Calculated properties

anatase cell of 8 TiO2 units with 1 Al and 1 V occupying Ti positions, most stable of the configurations tested, unstressed, P2 space group, axes in the ideal anatase setting with a ≤ b
functional: r2SCAN+rVV10
remark: not checked against measurements; functionals disagree on whether it's polar; includes local shifts around the defects
mean Ti polar displacement along the a axis: 0.004 Å
b component of the average Ti polar displacement: 0.004 Å
mean polar off-centring of titanium along the c axis: 0.000 Å

rutile TiO2 with 5 Ti replaced by Sn in a supercell of 8 formula units, single quasirandom supercell relaxed to zero stress, Imm2, referred to the ideal rutile cell with a ≤ b
functional: PBEsol
remark: not checked against measurements; undoped rutile TiO2 comes out much too soft; includes local shifts around the defects
mean Ti polar displacement along the a axis: 0.079 Å
b component of the average Ti polar displacement: 0.079 Å
mean polar off-centring of titanium along the c axis: 0.000 Å
ionic polarization calculated from formal charges: 7.7 μC/cm2

perovskite (SrTiO3)_4 cell with 1 O missing and Sc occupying 2 of the Ti positions, stress-free monoclinic Cm phase, most stable ordering found, pseudocubic frame with a ≤ b ≤ c
functional: PBEsol
remark: not checked against measurements; omits the quantum motion that keeps real SrTiO3 non-polar; includes local shifts around the defects
mean Ti polar displacement along the a axis: 0.000 Å
b component of the average Ti polar displacement: 0.153 Å
mean polar off-centring of titanium along the c axis: 0.103 Å
ionic polarization calculated from formal charges: 18.6 μC/cm2

Mg-doped rutile TiO2 with 1 Mg replacing Ti and 1 O vacancy per 8 formula units, lowest-energy ordering identified, epitaxial (110) film strained biaxially by +2%, P1, parent rutile axes with a ≤ b
functional: PBEsol
remark: not checked against measurements; for one orientation of the dopants; undoped rutile TiO2 comes out much too soft; includes local shifts around the defects
mean Ti polar displacement along the a axis: 0.037 Å
b component of the average Ti polar displacement: 0.051 Å
mean polar off-centring of titanium along the c axis: 0.066 Å

SrTiO3 in the perovskite structure with 1 Mg and 2 La substituting for Ti and Sr, respectively, per 4 f.u., lowest-energy config. found, stress = 0, SG P1, pseudocubic a ≤ b ≤ c
functional: PBEsol
remark: not checked against measurements; omits the quantum motion that keeps real SrTiO3 non-polar; includes local shifts around the defects
mean Ti polar displacement along the a axis: 0.002 Å
b component of the average Ti polar displacement: 0.027 Å
mean polar off-centring of titanium along the c axis: 0.062 Å

TiO2:Y,H (rutile, 1 Y_Ti + 1 H_i in 8 f.u.), energetically most favorable arrangement found, stress-free (P1), referred to the ideal rutile cell with a ≤ b
functional: LDA
remark: not checked against measurements; undoped rutile TiO2 comes out much too soft; includes local shifts around the defects
mean Ti polar displacement along the a axis: 0.066 Å
b component of the average Ti polar displacement: 0.042 Å
mean polar off-centring of titanium along the c axis: 0.010 Å
ionic polarization calculated from formal charges: 14.3 μC/cm2

N-substituted anatase TiO2 with 2 of the O atoms replaced and 1 removed in every 16 formula units, lowest-energy configuration found, zero stress, space group Pm, axes of the ideal anatase cell with a ≤ b
functional: r2SCAN+rVV10
remark: not checked against measurements; an anion lies between two sites, so this means little; includes local shifts around the defects
mean Ti polar displacement along the a axis: 0.000 Å
b component of the average Ti polar displacement: 0.041 Å
mean polar off-centring of titanium along the c axis: 0.032 Å
ionic polarization calculated from formal charges: 9.4 μC/cm2

perovskite-structured SrTiO3, (110) film at +3% biaxial strain, space group Cc, pseudocubic axes a ≤ b
functional: PBEsol
remark: not checked against measurements; omits the quantum motion that keeps real SrTiO3 non-polar
mean Ti polar displacement along the a axis: 0.091 Å
b component of the average Ti polar displacement: 0.091 Å
mean polar off-centring of titanium along the c axis: 0.140 Å